| Compound | Symmetry | Theory | Shear modulus of elasticity [GPa] | Elastic modulus [GPa] | Poisson's ratio | Volumetric mass density [g/cm³] | Bulk modulus of elasticity [GPa] | Universal anisotropic index |
|---|---|---|---|---|---|---|---|---|
| TiWAs2 | #44 | DFT-r2SCAN | 97.2 | 245 | 0.26 | 9.67 | 169 | 0.53 |